## bare TiN(100), reaction MoCl5 → MoCl5* (between the inhibitors) at a full inhibitor layer of 1,2-ethanedithiol (bound by ethanedithiol → C2H5S2* + ½ H2; 3.4 per nm²), 1.78 nm² cell
rev-vdW-DF2//r²SCAN+rVV10 results
remark: not checked against measurements; its electronic state is in doubt; the adsorbed precursor is ionized, so this holds only at about one per cell; the inhibitors move aside, over an unknown barrier; the reference layer relaxed to a lower form; the top may be a constrained point on the way into the layer
Ea from the adsorbed state: 0.45 eV

## OH-terminated amorphous HfO2 (6.7 OH nm⁻²), reaction [C7H17NO2Si]H* + Hf(NMe2)4 → [C7H17NO2Si]Hf(NMe2)3* + HNMe2 (Hf(NMe2)4 = tetrakis(dimethylamido)hafnium) at a full inhibitor layer of (3-aminopropyl)triethoxysilane (bound by APTES + H* → SiC7H18NO2* + C2H6O; 1.7 per nm²), A = 1.19 nm², P = 10 Pa
transition-state theory on ωB97M-V//r²SCAN+rVV10 results
remark: not checked against measurements; one patch of a glass that a learned potential made; with estimated vibrations
Ea(from adsorbed state, 250 °C) in the Arrhenius rate law: 0.73 eV
log10[k(250 °C)/s⁻¹] for the adsorbed precursor state reacting: 5.0
log10 of the reactive sticking probability at 250 °C: -5.2